DFT results

With r2SCAN meta-GGA, we obtain for LiNi2Sn (Fm-3m, No. 225) a bulk modulus of 123 GPa.

Calculations on hexagonal elpasolite Cs2NaAlF6 (R-3m) with r2SCAN meta-GGA yield a bulk modulus of 41 GPa.